Computed values

DFT-HSE06 run on CaLa2Pt2 (space group P4/mbm), (100) surface, 11.9 Å film (remark: doubtful: it includes the strain energy of another functional's geometry) finished: γ_surf = 0.93 J m-2
DFT-PBEsol run on N2 O1 Zr2 (space group I4/mmm, No. 139), (100) surface plane, 8.0 Å film finished: γ_surf = 1.10 J m-2
DFT-PBEsol run on Ag1 Al2 Mn1 (space group P4/mmm, No. 123), (110) surface plane, 9.8 Å film finished: γ_surf = 1.63 J m-2
DFT-HSE06 run on SrPtTeO6 (space group P312), (11-20) surface, 7.9 Å film finished: γ_surf = 1.58 J m-2
DFT-PBEsol run on As1 Cr1 Se1 (space group P2₁3, No. 198), (001) surface plane, 6.0 Å film finished: γ_surf = 0.70 J m-2
DFT (LDA) run on La3 Sb2 Sn1 (space group Immm, No. 71), (100) surface plane, 9.0 Å film (remark: doubtful: it includes the strain energy of another functional's geometry) finished: γ_surf = 1.05 J m-2
SevenNet-0 (machine-learned potential) run on Ag1 Pd2 Zn6 (space group P6̄2m, No. 189), (101̄0) surface plane, 12.8 Å film finished: γ_surf = 0.96 J m-2
DFT (LDA) run on Mg13 Mn1 (space group C2/m, No. 12), (110) surface plane, 14.2 Å film (remark: not the ground state; doubtful: it includes the strain energy of another functional's geometry) finished: γ_surf = 0.86 J m-2
DFT-HSE06 run on MgCdTe2 (space group C2/m), (010) surface, 8.4 Å film (remark: doubtful: it includes the strain energy of another functional's geometry) finished: γ_surf = 0.34 J m-2
PBEsol+D3(BJ) run on Cd2 Mg1 S1 Te2 (space group Cm, No. 8), (010) surface plane, 11.0 Å film (remark: doubtful: it includes the strain energy of another functional's geometry) finished: γ_surf = 0.58 J m-2
MACE-MPA-0 (machine-learned potential) run on Ca1 Rh1 Sn2 (space group Cmcm, No. 63), (001) surface plane, 14.9 Å film finished: γ_surf = 0.81 J m-2
DFT-PBEsol run on ordered InP₀.₅As₀.₂₅Sb₀.₂₅ (space group P3m1, No. 156), (112̄0) surface plane, 10.7 Å film finished: γ_surf = 0.44 J m-2
BEEF-vdW run on Ti5AlSb2 (space group I4/mcm), (101) surface, 4.6 Å film (remark: doubtful: it includes the strain energy of another functional's geometry) finished: γ_surf = 1.52 J m-2
DFT-r2SCAN run on Ta2 Ti1 W8 (space group C2/m, No. 12), (100) surface plane, 15.6 Å film finished: γ_surf = 3.62 J m-2
HISS+SOC run on As1 O6 Pb1 V1 (space group P312, No. 149), (112̄0) surface plane, 5.0 Å film (remark: doubtful: it includes the strain energy of another functional's geometry) finished: γ_surf = 0.08 J m-2
DFT (LDA) run on Fe3 Mn2 Ni2 (space group C2/m, No. 12), (100) surface plane, 4.9 Å film (remark: not the ground state; doubtful: it includes the strain energy of another functional's geometry) finished: γ_surf = 3.82 J m-2
DFT-PBEsol run on ScPd2Pb (space group Fm-3m), (110) surface, 9.3 Å film finished: γ_surf = 1.08 J m-2
DFT (LDA) run on As1 Mn2 (space group F4̄3m, No. 216), (110) surface plane, 3.9 Å film (remark: doubtful: it includes the strain energy of another functional's geometry) finished: γ_surf = 2.10 J m-2
SevenNet-l3i5 (machine-learned potential) run on O1 Se1 Zn2 (space group I4̄2d, No. 122), (110) surface plane, 7.2 Å film finished: γ_surf = 0.42 J m-2
r2SCAN+SOC run on K1 La1 S1 Se1 (space group R3m, No. 160), (112̄0) surface plane, 4.3 Å film (remark: doubtful: it includes the strain energy of another functional's geometry) finished: γ_surf = 0.56 J m-2
DFT-r2SCAN run on Co2 Ga2 Y1 (space group P4/nmm, No. 129), (100) surface plane, 4.0 Å film (remark: doubtful: it includes the strain energy of another functional's geometry) finished: γ_surf = 1.38 J m-2
DFT (LDA) run on Al1 Fe2 Si1 (space group P4/mmm, No. 123), (110) surface plane, 15.7 Å film (remark: doubtful: it includes the strain energy of another functional's geometry) finished: γ_surf = 2.86 J m-2
PET-OMat-S (machine-learned potential) run on Ca2 In1 Ir2 Sn3 (space group Cm, No. 8), (010) surface plane, 10.8 Å film finished: γ_surf = 0.96 J m-2
DFT-HSE06 run on Co1 Ta1 (space group Cmcm, No. 63), (110) surface plane, 8.5 Å film (remark: doubtful: it includes the strain energy of another functional's geometry) finished: γ_surf = 2.83 J m-2
DFT (LDA) run on Ba1 Ge2 Rh2 (space group I4/mmm, No. 139), (101) surface plane, 7.9 Å film (remark: doubtful: it includes the strain energy of another functional's geometry) finished: γ_surf = 1.39 J m-2
DFT-r2SCAN run on Au6 Cr1 Pd2 (space group C2/m, No. 12), (010) surface plane, 7.9 Å film (remark: not the ground state) finished: γ_surf = 1.30 J m-2
MEAM (force field) run on Cu4 Pd5 (space group I4/mmm, No. 139), (110) surface plane, 11.4 Å film finished: γ_surf = 1.62 J m-2
DFT-HSE06 run on Ba1 Cr1 S3 (space group P6₃/mmc, No. 194), (101̄0) surface plane, 11.4 Å film (remark: doubtful: it includes the strain energy of another functional's geometry) finished: γ_surf = 0.22 J m-2
DFT-HSE06 run on V2RhC (space group P63/mmc), (11-20) surface, 5.7 Å film (remark: doubtful: it includes the strain energy of another functional's geometry) finished: γ_surf = 3.06 J m-2
MACE-MPA-0 (machine-learned potential) run on Si1 V7 (space group I4/mmm, No. 139), (100) surface plane, 4.2 Å film finished: γ_surf = 2.30 J m-2
DFT-r2SCAN run on ordered ZnSe₀.₆Te₀.₄ (space group R3m, No. 160), (112̄0) surface plane, 8.2 Å film finished: γ_surf = 0.31 J m-2
BEEF-vdW run on Al4 Ni1 Sc1 (space group P2₁/m, No. 11), (110) surface plane, 11.4 Å film (remark: doubtful: it includes the strain energy of another functional's geometry) finished: γ_surf = 1.67 J m-2